a (110) superlattice of perovskite SrTiO3 and SrHfO3 (3 and 1 cation planes in turn, stress-free) was studied in HSE06 on r2SCAN+rVV10 geometries (remark: not checked against measurements), where its E_form from 0.75 perovskite-type SrTiO3 and 0.25 perovskite-type SrHfO3 equals 64.3 meV per formula unit.